{"formula": "GdNiRh", "sg": "Imma", "xc": "r2SCAN", "volumetric mass density [g/cm³]": 10.71, "energy above the convex hull of competing phases [meV per atom]": 6, "cohesive energy (E_coh) [eV/atom]": 5.27, "electronic density of states at the Fermi level N(E_F) [per eV per atom]": 0.83}